r²SCAN gives Ca2InSn in P21/m a V$_{zz}$(In) of 5.04 ×10²¹ V/m², an EFG asymmetry parameter η at the In site of 0.27, a magnitude of the In quadrupole coupling constant of 94.1 MHz, a highest-frequency In NQR line of 15.6 MHz, a V$_{zz}$(Sn) of 3.03 ×10²¹ V/m² and an EFG asymmetry parameter η at the Sn site of 0.18. r²SCAN gives ordered Mg$_{0.5}$Zn$_{0.5}$S in P3m1 a V$_{zz}$(Mg) of 0.176 ×10²¹ V/m², an EFG asymmetry parameter η at the Mg site of 0.00, a magnitude of the Mg quadrupole coupling constant of 0.845 MHz, a highest-frequency Mg NQR line of 0.254 MHz, a V$_{zz}$(Zn) of -0.51 ×10²¹ V/m² and an EFG asymmetry parameter η at the Zn site of 0.00. r²SCAN predicts that SrFe$_{2}$PN in Cmcm has a V$_{zz}$(Sr) of 5.47 ×10²¹ V/m², an EFG asymmetry parameter η at the Sr site of 0.59, a magnitude of the Sr quadrupole coupling constant of 40.3 MHz, a highest-frequency Sr NQR line of 6.53 MHz, a V$_{zz}$(Fe) of -2.51 ×10²¹ V/m² and an EFG asymmetry parameter η at the Fe site of 0.57. r²SCAN gives CrRh6Al in P4/mmm a V$_{zz}$(Cr) of -0.84 ×10²¹ V/m², an EFG asymmetry parameter η at the Cr site of 0.00, a magnitude of the Cr quadrupole coupling constant of 3.05 MHz, a highest-frequency Cr NQR line of 1.53 MHz, a V$_{zz}$(Al) of 0.18 ×10²¹ V/m² and an EFG asymmetry parameter η at the Al site of 0.00. r2SCAN+rVV10 predicts that Sr$_{6}$N$_{3}$I$_{2}$Cl in P$\bar{3}$m1 has a V$_{zz}$(I) of 18.9 ×10²¹ V/m², an EFG asymmetry parameter η at the I site of 0.00, a magnitude of the I quadrupole coupling constant of 315 MHz, a highest-frequency I NQR line of 94.4 MHz, a V$_{zz}$(Cl) of 0.87 ×10²¹ V/m² and an EFG asymmetry parameter η at the Cl site of 0.00. r2SCAN+rVV10 gives HgC$_{4}$N$_{3}$H$_{5}$Cl$_{2}$ in P2$_{1}$/m a V$_{zz}$(Cl) of 11.8 ×10²¹ V/m², an EFG asymmetry parameter η at the Cl site of 0.58, a magnitude of the Cl quadrupole coupling constant of 23.3 MHz and a highest-frequency Cl NQR line of 12.3 MHz. r²SCAN predicts that Y$_{2}$IrGa in P2$_{1}$/m has a V$_{zz}$(Ga) of 8.05 ×10²¹ V/m², an EFG asymmetry parameter η at the Ga site of 0.11, a magnitude of the Ga quadrupole coupling constant of 33.3 MHz and a highest-frequency Ga NQR line of 16.7 MHz. r2SCAN+rVV10 predicts that Sr$_{3}$SnAs$_{4}$ in Pnma has a V$_{zz}$(Sn) of 4.55 ×10²¹ V/m² and an EFG asymmetry parameter η at the Sn site of 0.82. r²SCAN predicts that Nb$_{5}$Zn in P4/mmm has a V$_{zz}$(Zn) of -1.16 ×10²¹ V/m², an EFG asymmetry parameter η at the Zn site of 0.00, a magnitude of the Zn quadrupole coupling constant of 3.42 MHz and a highest-frequency Zn NQR line of 1.03 MHz. r²SCAN predicts that ScNi$_{5}$Zn$_{7}$ in Imm2 has a V$_{zz}$(Sc) of 1.06 ×10²¹ V/m², an EFG asymmetry parameter η at the Sc site of 0.33, a magnitude of the Sc quadrupole coupling constant of 5.64 MHz and a highest-frequency Sc NQR line of 1.20 MHz. r²SCAN gives BaNi$_{2}$Al$_{2}$ in P4/nmm a V$_{zz}$(Ba) of -9.20 ×10²¹ V/m², an EFG asymmetry parameter η at the Ba site of 0.00, a magnitude of the Ba quadrupole coupling constant of 52.5 MHz and a highest-frequency Ba NQR line of 26.3 MHz. r²SCAN gives TiPS in Immm a V$_{zz}$(Ti) of -1.37 ×10²¹ V/m², an EFG asymmetry parameter η at the Ti site of 0.16, a magnitude of the Ti quadrupole coupling constant of 8.16 MHz, a highest-frequency Ti NQR line of 1.74 MHz, a V$_{zz}$(P) of 6.97 ×10²¹ V/m² and an EFG asymmetry parameter η at the P site of 0.50. r²SCAN predicts that filled skutterudite YbFe$_{4}$P$_{12}$ has a V$_{zz}$(Yb) of 0.00 ×10²¹ V/m², a V$_{zz}$(Fe) of 4.60 ×10²¹ V/m², an EFG asymmetry parameter η at the Fe site of 0.00, a V$_{zz}$(P) of -5.50 ×10²¹ V/m² and an EFG asymmetry parameter η at the P site of 0.67. r²SCAN predicts that MgZn2-type TiZn$_{2}$ has a V$_{zz}$(Ti) of -0.14 ×10²¹ V/m², an EFG asymmetry parameter η at the Ti site of 0.00, a magnitude of the Ti quadrupole coupling constant of 0.846 MHz and a highest-frequency Ti NQR line of 0.181 MHz. r²SCAN gives YRuGa in Pnma a V$_{zz}$(Y) of -3.37 ×10²¹ V/m², an EFG asymmetry parameter η at the Y site of 0.44, a V$_{zz}$(Ru) of 6.70 ×10²¹ V/m², an EFG asymmetry parameter η at the Ru site of 0.09, a magnitude of the Ru quadrupole coupling constant of 74.5 MHz and a highest-frequency Ru NQR line of 22.3 MHz. r2SCAN+rVV10 gives C10H18FN7STe in P-1 a V$_{zz}$(Te) of 69.2 ×10²¹ V/m², an EFG asymmetry parameter η at the Te site of 0.88, a V$_{zz}$(S) of -20.7 ×10²¹ V/m², an EFG asymmetry parameter η at the S site of 0.26, a magnitude of the S quadrupole coupling constant of 34.8 MHz and a highest-frequency S NQR line of 17.6 MHz.